First-principles data

La3Pt2Cu2Ge4 (space group Immm) by r²SCAN -> lanthanum 5d density of states at the Fermi energy per eV per lanthanum atom 1.02, lanthanum 4f density of states at the Fermi energy per eV per lanthanum atom 0.079, platinum 5d density of states at the Fermi energy per eV per platinum atom 0.64, copper 3d density of states at the Fermi energy per eV per copper atom 0.12, germanium 4s density of states at the Fermi energy per eV per germanium atom 0.030, germanium 4p density of states at the Fermi energy per eV per germanium atom 0.41
Mg3PdAg (space group No. 63) by r²SCAN -> palladium 4d density of states at the Fermi energy per eV per palladium atom 0.14, silver 4d density of states at the Fermi energy per eV per silver atom 0.030
Cr4RuPd (space group No. 216) by r²SCAN -> chromium 3d density of states at the Fermi energy per eV per chromium atom 0.56, ruthenium 4d density of states at the Fermi energy per eV per ruthenium atom 0.51, palladium 4d density of states at the Fermi energy per eV per palladium atom 0.26
RbLi4Ag3Cl12 (space group No. 204) by r²SCAN -> silver 4d density of states at the Fermi energy per eV per silver atom 1.32, chlorine 3p density of states at the Fermi energy per eV per chlorine atom 0.88
ordered CaMg0.5Zn2.5 (space group No. 63) by r²SCAN -> calcium 3d density of states at the Fermi energy per eV per calcium atom 0.73, zinc 3d density of states at the Fermi energy per eV per zinc atom 0.006
CrMnB2 (space group No. 38) by r²SCAN -> chromium 3d density of states at the Fermi energy per eV per chromium atom 0.70, manganese 3d density of states at the Fermi energy per eV per manganese atom 0.36, boron 2p density of states at the Fermi energy per eV per boron atom 0.049
KNi2S2 (space group No. 139) by r²SCAN -> nickel 3d density of states at the Fermi energy per eV per nickel atom 0.83, sulfur 3p density of states at the Fermi energy per eV per sulfur atom 0.53
Mo15Se19 (space group No. 176) by r²SCAN -> molybdenum 4d density of states at the Fermi energy per eV per molybdenum atom 0.72, selenium 4p density of states at the Fermi energy per eV per selenium atom 0.29
CeFeSi (space group No. 129) by r²SCAN -> cerium 5d density of states at the Fermi energy per eV per cerium atom 0.59, cerium 4f density of states at the Fermi energy per eV per cerium atom 1.21, iron 3d density of states at the Fermi energy per eV per iron atom 0.59, silicon 3p density of states at the Fermi energy per eV per silicon atom 0.19
Hf2Co17 (space group No. 166) by r²SCAN -> hafnium 5d density of states at the Fermi energy per eV per hafnium atom 0.55, cobalt 3d density of states at the Fermi energy per eV per cobalt atom 0.62
Ta8Ir (space group No. 139) by r²SCAN -> tantalum 5d density of states at the Fermi energy per eV per tantalum atom 0.77, iridium 5d density of states at the Fermi energy per eV per iridium atom 0.40
Li2USe3 (space group C2/m) by r²SCAN -> uranium 6d density of states at the Fermi energy per eV per uranium atom 0.059, uranium 5f density of states at the Fermi energy per eV per uranium atom 0.81, selenium 4p density of states at the Fermi energy per eV per selenium atom 0.038
Cu3Ag17 (space group No. 1) by r²SCAN -> copper 3d density of states at the Fermi energy per eV per copper atom 0.081, silver 4d density of states at the Fermi energy per eV per silver atom 0.037
Ca2MnSi2 (space group C2/m) by r²SCAN -> calcium 3d density of states at the Fermi energy per eV per calcium atom 0.23, manganese 3d density of states at the Fermi energy per eV per manganese atom 0.45, silicon 3p density of states at the Fermi energy per eV per silicon atom 0.13
AgGa8Al5 (space group No. 82) by r²SCAN -> silver 4d density of states at the Fermi energy per eV per silver atom 0.055, gallium 4s density of states at the Fermi energy per eV per gallium atom 0.13, gallium 4p density of states at the Fermi energy per eV per gallium atom 0.22, aluminum 3p density of states at the Fermi energy per eV per aluminum atom 0.25
Rb8Au5Br (space group I-4) by r²SCAN -> gold 5d density of states at the Fermi energy per eV per gold atom 0.010, bromine 4p density of states at the Fermi energy per eV per bromine atom 0.093